Simulation summary

Calculations on the gas-phase dissociative electron attachment e⁻ + SnCl2(NCMe) → SnCl2⁻ + MeCN (NCMe: acetonitrile) with B2GP-PLYP-D3(BJ)//ωB97X-D3(BJ) (remark: not checked against measurements) yield a thermodynamic threshold (T = 0 K) of -0.94 eV.